DFT results

O interstitial in amorphous In-Ga-O (In:Ga = 3:1), at a site where it rests at charge 0 as a peroxide ion, with O bonded to In at 2.23 Å, In at 2.24 Å, and O bonded to In at 2.07 Å, In at 2.17 Å
functional: r²SCAN
remark: a learned potential made the glass; not checked against measurements, and a related check on crystals missed; one site in one model
(0/2−) defect level above the top of the valence band: 0.88 eV

2H-WSe₂ in #194, Ru replacing W
functional: G0W0 from r²SCAN + r²SCAN+rVV10 relaxation energies
remark: less sure for a partly filled d or f shell; not converged with the cell's size; not checked against measurements
(1+/0) defect level above the top of the valence band: 0.59 eV

rhombohedral YOF in R-3m, W on Y's site
functional: DD-RSH-CAM
remark: spin-orbit coupling matters here, and is left out; less sure for a partly filled d or f shell; an unsure finite-size correction; the carriers may be the host's own; a charge may not be stable; the host's gap may be too wide
(2−/5−) defect level above the top of the valence band: 8.09 eV
(2−/5−) defect level below the bottom of the conduction band: 0.43 eV

B4 ZnO, Si replacing O
functional: r²SCAN with HSE06 band edges
remark: an unsure finite-size correction; the host's gap may be too narrow
(4+/2+) defect level above the top of the valence band: 1.65 eV
(4+/2+) defect level below the bottom of the conduction band: 0.90 eV